DFT results

Q: What does r2SCAN+rVV10 give for a surface W atom (bonded to 10 W, and to Si of the adsorbate; level with the adsorbate-free surface's top heavy atom) beside intact adsorbed SiF4 on pristine tungsten (110) substrate (coverage 0.88 per nm²) (remark: partly dissociated, with a bond stretched by over 18%; at best metastable, as a reacted form is lower)?
A: The smallest bond length d(W–W) is 2.70 Å, the longest W-W bond distance is 3.26 Å and the d(W–Si_ads) is 2.55 Å.